Mg3Zn3S4Se2 (space group R3), 2 + 2 superlattice by DFT (PBEsol) => formation energy per atom -1.0 eV atom⁻¹
AlB2-type TiB2 by LAK => density of states within about 0.4 eV of the Fermi energy 0.127 states/eV per atom
InBAl2Sb2As2 (space group Pmm2) by DFT (PBEsol) => crystal density 4.896 g/cc, average nearest-neighbor distance ⟨d_NN⟩ 2.389 Å, lattice constant a 4.045 Å, lattice constant b 8.248 Å, unit-cell edge length c 5.824 Å, average distance between As and its 4 nearest neighbours 2.469 Å
ZrVRe (space group Imma) by PET-OMAD-S (machine-learned potential) => formation energy per atom -0.3 eV atom⁻¹
TaS2, ultrathin sheet by DFT (LDA) => density of states within about 0.2 eV of the Fermi energy 0.751 states/eV per atom
MoVS2TeSe (space group P3m1), 1 + 1 superlattice by LAK => computed energy gap 0.0 eV
ordered In0.5Ga0.5S, ultrathin sheet by PBEsol+D3(BJ) (remark: doubtful) => electron affinity χ 4.6 eV
ordered Sn0.5Ge0.5C (space group P6_3mc) by PBEsol+D3(BJ) (remark: doubtful) => effective mass of electrons 0.18 m0